DFT results

* reaction Ru(C2H5)Cp(CO)2* → Ru(CH3CH)Cp(CO)2* + H* on Ru(10-11): harmonic transition-state theory on optB88-vdW//rev-vdW-DF2 (remark: the same calculation in rev-vdW-DF2 missed its lab check on barriers; an adsorbate's ring lies on the surface, and has nearly left its metal; the barrier may be far too high, as the path may not begin at the reactant's lowest pose) log₁₀(k_−1/s⁻¹), reverse step, per site with θ = 1 for each reacting adsorbate, T = 300 °C -3.6